First-principles data

Task: estimate the PET-OMAD-S (machine-learned potential) result for In3AlAs2Sb2 (space group P3m1) (+2% [0001] uniaxial strain, lateral dimensions fixed).
Answer: E_strain 3.436 meV atom⁻¹ and stress along the uniaxial loading direction (positive for tension) 1.827 GPa

Task: estimate the r2SCAN meta-GGA result for GaAl2N3 (space group Imm2) (+2% biaxial strain in the (001) plane).
Answer: E_strain 7.230 meV atom⁻¹ and ⟨σ_∥⟩ (tension positive) 5.389 GPa

Q: What does MACE-MPA-0 (machine-learned potential) give for the strontium zinc oxide SrZn2O3 (space group Immm) (ε_biax = -3% in the (001) plane)?
A: The E_strain is 14.45 meV atom⁻¹ and the ⟨σ_∥⟩ (tension positive) is -6.133 GPa.

Task: estimate the r2SCAN meta-GGA result for the strontium lithium hafnium selenide Sr2Li2HfSe5 (space group C2/m) (ε_biax = -1.5% in the (001) plane).
Answer: E_strain 3.484 meV atom⁻¹ and ⟨σ_∥⟩ (tension positive) -1.544 GPa

Task: estimate the PET-OMat-S (machine-learned potential) result for the magnesium zinc oxide MgZnO2 (space group P3m1) (ε_biax = +2% in the (0001) plane).
Answer: E_strain 5.755 meV atom⁻¹ and ⟨σ_∥⟩ (tension positive) 3.578 GPa

Q: What does r2SCAN+D3(BJ) give for the cadmium mercury zinc sulfide CdHgZn2S4 (space group R3m) (uniaxially strained by -4.5% along [11-20])?
A: The E_strain is 9.193 meV atom⁻¹ and the stress along the uniaxial loading direction (positive for tension) is -2.999 GPa.

Task: estimate the r2SCAN+rVV10 result for MgSbO2F (space group P2_1/m) (+2% [001] uniaxial strain, lateral dimensions fixed).
Answer: E_strain 2.417 meV atom⁻¹ and stress along the uniaxial loading direction (positive for tension) 2.911 GPa

Q: What does r2SCAN meta-GGA give for the Ti-Au-Ga compound TiAuGa (space group F-43m) (ε_biax = -3.6% in the (001) plane)?
A: The E_strain is 21.66 meV atom⁻¹ and the ⟨σ_∥⟩ (tension positive) is -5.088 GPa.

Q: What does r2SCAN meta-GGA give for Sn2GeSe3 (space group P3m1) (ε_biax = -0.8% in the (11-20) plane)?
A: The E_strain is 0.758 meV atom⁻¹ and the ⟨σ_∥⟩ (tension positive) is -0.533 GPa.

Q: What does r2SCAN meta-GGA give for rock salt AlN (ε_biax = -1.5% in the (111) plane, all other strains zero)?
A: The E_strain is 9.663 meV atom⁻¹ and the ⟨σ_∥⟩ (tension positive) is -12.57 GPa.

Q: What does PET-OMAD-S+D3(BJ) (machine-learned potential) give for the scandium gallium aluminum nitride ScGaAl2N4 (space group R3m) (ε_biax = +0.75% in the (0001) plane)?
A: The E_strain is 1.491 meV atom⁻¹ and the ⟨σ_∥⟩ (tension positive) is 2.789 GPa.

Q: What does HSE06 hybrid DFT give for Si5C3Ge2 (space group I-4m2) (ε_biax = +1.6% in the (001) plane, all other strains zero) (remark: doubtful)?
A: The E_strain is 6.062 meV atom⁻¹.

Q: What does rMS-RPBEl give for L10 AuCu (space group P4/mmm) (uniaxially strained by +2% along [100]) (remark: doubtful)?
A: The E_strain is 2.277 meV atom⁻¹.

Q: What does PET-MAD-S 1.6 (machine-learned potential) give for zinc blende ZnS (space group F-43m) (ε_biax = +1.6% in the (110) plane, all other strains zero)?
A: The E_strain is 5.409 meV atom⁻¹ and the ⟨σ_∥⟩ (tension positive) is 2.668 GPa.

Task: estimate the HSE06 hybrid DFT result for In3GaAs3Sb (space group Pm) (uniaxially strained by +0.75% along [001]).
Answer: E_strain 0.409 meV atom⁻¹ and stress along the uniaxial loading direction (positive for tension) 0.611 GPa

Q: What does PBEsol+D3(BJ) give for RbKLi2Se2 (space group P4mm) (+1.5% biaxial strain in the (110) plane)?
A: The E_strain is 2.159 meV atom⁻¹ and the ⟨σ_∥⟩ (tension positive) is 0.961 GPa.

Task: estimate the DFT (PBEsol) result for Tl2HSBr (space group P2_1/m) (uniaxially strained by -2% along [100]).
Answer: E_strain 0.692 meV atom⁻¹ and stress along the uniaxial loading direction (positive for tension) -0.404 GPa

Task: estimate the SevenNet-l3i5 (machine-learned potential) result for Ge3Si7 (space group Imm2) (+1% [010] uniaxial strain, lateral dimensions fixed).
Answer: E_strain 0.948 meV atom⁻¹ and stress along the uniaxial loading direction (positive for tension) 1.417 GPa

Q: What does DFT (PBEsol) give for Al6P3AsSb2 (space group P3m1) (+1% [0001] uniaxial strain, lateral dimensions fixed)?
A: The E_strain is 1.005 meV atom⁻¹ and the stress along the uniaxial loading direction (positive for tension) is 1.424 GPa.

Task: estimate the r2SCAN meta-GGA result for Cd4ZnS4Se (space group R3m) (ε_biax = +2.4% in the (0001) plane).
Answer: E_strain 8.991 meV atom⁻¹ and ⟨σ_∥⟩ (tension positive) 2.373 GPa

Q: What does DFT (PBEsol) give for MgCN2 (space group R-3m) (-0.5% uniaxial strain along [0001])?
A: The E_strain is 0.328 meV atom⁻¹ and the stress along the uniaxial loading direction (positive for tension) is -1.710 GPa.

Q: What does MACE-MPA-0 (machine-learned potential) give for the indium gallium phosphide In4GaP5 (space group I-4) (uniaxially strained by -3% along [100])?
A: The E_strain is 4.604 meV atom⁻¹ and the stress along the uniaxial loading direction (positive for tension) is -1.917 GPa.

Task: estimate the PET-MAD-S 1.6 (machine-learned potential) result for the Hf-Ti-Al compound HfTiAl2 (space group P4/mmm) (+4.5% shear deformation between [001] and [110]).
Answer: E_strain 11.66 meV atom⁻¹ and stress in shear 4.770 GPa

Q: What does DFT (PBEsol) give for Na2HgSiS4 (space group I-42m) (-4.5% uniaxial strain along [110], other dimensions held)?
A: The E_strain is 11.85 meV atom⁻¹ and the stress along the uniaxial loading direction (positive for tension) is -3.560 GPa.

Task: estimate the r2SCAN meta-GGA result for the silver aluminum tin sulfide AgAlSnS4 (space group I-4) (ε_biax = +1.6% in the (001) plane).
Answer: E_strain 1.125 meV atom⁻¹ and ⟨σ_∥⟩ (tension positive) 0.466 GPa

Q: What does r2SCAN+D3(BJ) give for the barium lead iodide BaPbI (space group R-3m) (+3% [11-20] uniaxial strain, lateral dimensions fixed)?
A: The E_strain is 4.167 meV atom⁻¹ and the stress along the uniaxial loading direction (positive for tension) is 0.986 GPa.

Task: estimate the PET-MAD-S 1.6 (machine-learned potential) result for the yttrium silicide YSi2 (space group P6/mmm) (uniaxially strained by +1.6% along [0001]).
Answer: E_strain 1.984 meV atom⁻¹ and stress along the uniaxial loading direction (positive for tension) 2.025 GPa

Q: What does BEEF-vdW give for Zr2SnPtSe8 (space group P3m1) (+3% biaxial strain in the (0001) plane, other dimensions held)?
A: The E_strain is 17.69 meV atom⁻¹ and the ⟨σ_∥⟩ (tension positive) is 3.247 GPa.

Task: estimate the SevenNet-0+D3(BJ) (machine-learned potential) result for the potassium strontium tin sulfide K2SrSnS4 (space group I-42m) (ε_biax = -4.5% in the (001) plane, all other strains zero).
Answer: E_strain 19.89 meV atom⁻¹ and ⟨σ_∥⟩ (tension positive) -3.093 GPa

Task: estimate the DFT-LDA result for TlGaSSe (space group P6_3mc) (ε_biax = +3.6% in the (0001) plane).
Answer: E_strain 16.09 meV atom⁻¹ and ⟨σ_∥⟩ (tension positive) 2.818 GPa

Task: estimate the MS-PBEl result for AlPS3Se (space group P1) (ε_biax = +1.6% in the (001) plane).
Answer: E_strain 0.789 meV atom⁻¹ and ⟨σ_∥⟩ (tension positive) 0.363 GPa

Q: What does rVV10 give for Pb3CdSSe3 (space group Imm2) (+1% biaxial strain in the (001) plane)?
A: The E_strain is 2.137 meV atom⁻¹ and the ⟨σ_∥⟩ (tension positive) is 1.197 GPa.